First-principles data

Formula, System, Functional, Remark, Vibrationless sublimation energy Δ_subE at 0 K [kJ/mol], Estimated sublimation enthalpy ΔH_sub at 298 K (static ΔE_sub − 2RT) [kJ/mol], D4 London dispersion contribution to the sublimation energy (no vibrations) [kJ/mol]
sublimation Ir2(cod)2Cl2(s) → Ir2(cod)2Cl2(g), "molecular crystal, space group Pbca, 8 formula units per primitive cell", r²SCAN-D4//rev-vdW-DF2, the same calculation in rev-vdW-DF2 missed its lab check on differences between like compounds, 126.3, 121.3, 89.9